Computed values

The reaction Hf(NMe2)4 → C8H23HfN4* + H* (by C-H scission; Hf(NMe2)4 = tetrakis(dimethylamido)hafnium) at a full inhibitor layer of trimethoxy(propyl)silane (bound by Si(nPr)(OMe)3 → SiC6H15O3* + ½ H2; 1.8 per nm²) on Pt (111), bare (lateral cell area 1.67 nm², under 10 Pa of gas) was studied in transition-state theory on rev-vdW-DF2//r2SCAN+rVV10 (remark: not checked against measurements; with estimated vibrations), where its Arrhenius activation energy at 250 °C, relative to the adsorbed state equals 0.65 eV, its log k (base 10, k in s⁻¹) for the surface reaction from the adsorbed state at 250 °C equals 6.8, its common logarithm of the rate coefficient for the reverse process (per second) at 250 °C equals 2.7 and its log10 of the reaction probability per surface collision at 250 °C equals -9.8.
the H dissociation step AlH(N(CH₃)₃)(ad) → Al(N(CH₃)₃)(ad) + H(ad) on the Al/Co-terminated CoAl(110) slab was studied in RPBE//rev-vdW-DF2, where its Ea from the adsorbed reactant equals 0.04 eV.
the B–K pair (neutral atoms, isolated) (CM-frame energies, classical scattering off the repulsive wall of the lowest electronic state found) was studied in scalar-relativistic LDA (remark: not checked against measurements), where its diffusion cross-section Q⁽¹⁾ at E = 100 eV equals 2.02 Å², its diffusion cross-section Q⁽¹⁾ at E = 300 eV equals 1.03 Å², its diffusion cross-section Q⁽¹⁾ at E = 1000 eV equals 0.400 Å² and its diffusion cross-section Q⁽¹⁾ at E = 3000 eV equals 0.150 Å².
Within HSE, a Pt interstitial defect (Ptᵢ) in diamond cubic silicon (charge +1, spin 1/2, about C2h symmetry, nucleus: Si with 4 Si at 2.36 to 2.37 Å, 5.96 Å from the atom with the most spin, mean of 4 alike) (remark: probably depends on the cell's size) is found to have a N↑ − N↓ in the atom's Voronoi cell of 0.013 electrons, a spin-up minus spin-down p occupation in the atom's PAW sphere of 0.006 electrons and a d-projected spin magnetization within the atom's PAW sphere of 0.001 electrons.
Within GGA-PBEsol, N on S's site next to Ta on Mo's site in 2H-MoS2 (P63/mmc) (2H polytype, at the measured lattice, charge 0, Cs symmetry, local vibrational mode: the highest of 4, mainly a stretch of Ta-N) is found to have a ν_harm of 607 cm^-1.
The recoil ejection of HfF from the surface of fluorinated monoclinic HfO2(001), with 7.6 bridging F per nm² (kick along the outward normal to the group HfF as a whole with ligands that it shared with its neighbours, which has 4 Hf-O, 1 Hf-F and 1 F-Hf bonds to the surface and whose Hf lies 1.13 Å below the highest atom, 1.06 nm² cell at 0 K) was studied in r2SCAN molecular dynamics (remark: not checked against measurements), where its estimated outward kinetic energy of the ejected HfF₂O after a recoil of 17.55 eV equals 3.53 eV and its estimated outward kinetic energy of the ejected HfF₂O after a recoil of 29.25 eV equals 14.42 eV.
Within RPBE, cubic InP (indium phosphide) (F4̄3m) (uniaxial strain ⊥ (100), zero transverse strain) (remark: not checked against measurements) is found to have a σ_ideal (uniaxial strain, first true-stress peak) of 15.2 GPa and an engineering tensile strain at peak stress of 36 %.
Within B2GP-PLYP-D3(BJ)//ωB97X-D3(BJ), the gas-phase dissociative ionization e⁻ + Rh(NH2)(chd) → Rh(chd)⁺ + NH2 + 2 e⁻ (chd: 1,3-cyclohexadiene) (remark: not checked against measurements) is found to have a 0 K thermochemical limit for the reaction of 9.38 eV.
Within harmonic transition-state theory on optB88-vdW//rev-vdW-DF2, the reaction RuCl₂(CO)₃* + AlCl₃* → RuCl(CO)₃* + AlCl₄* on the Al-terminated RuAl(100) surface (remark: the same calculation in rev-vdW-DF2 missed its lab check on barriers; only an estimate, as no saddle converged) is found to have a log10 of the forward rate constant in s⁻¹ at 200 °C, per site at unit coverages of 9.9, a log10 of the forward rate constant in s⁻¹ at 300 °C, per site at unit coverages of 10.3, a log10 of the forward rate constant in s⁻¹ at 400 °C, per site at unit coverages of 10.6 and a log10 of the backward rate constant in site⁻¹ s⁻¹ at 300 °C and unit coverages of 5.7.
Within r2SCAN on HSE06 geometries, Al on Ga's site next to interstitial N in wurtzite GaN (P63mc) (charge 0, spin 1/2, about C1 symmetry, nucleus: Ga with 4 N at 1.89 to 1.94 Å, 2.78 Å from the atom with the most spin) is found to have a CQ(⁶⁹Ga) of 14.5 MHz and a N↑ − N↓ in the atom's Voronoi cell of 0.019 electrons.
the intermediate in the aqueous cleavage of the Ge-O bond of GeH3-OH by HCl (3 further explicit waters, etchant at 1 mol/L, its parts already together, associative path; at this point: adduct) was studied in ωB97M-V/SMD//B3LYP-D4, where its WBI of the Ge–O bond to the leaving group equals 0.24, its IAO net charge q(Ge) of the central atom equals 0.66 e, its IAO atomic charge on the departing O atom equals -0.74 e and its WBI of the newly formed Ge–Cl bond equals 0.59.
the reaction C6H6* + O* → cyclo[CCHCHCHCHCH]* + OH* on Ru(10-15) was studied in rev-vdW-DF2, where its stretched C-H bond length in the TS geometry (bond breaking) equals 1.46 Å, its dTS(H-O), forming bond equals 1.17 Å, its transition-state imaginary-mode wavenumber with immobile slab atoms, sign dropped equals 1177 cm^-1, its net adsorbate charge at the transition state from Bader analysis equals -1.17 e and its zero-point energy correction to the forward activation energy equals -0.18 eV.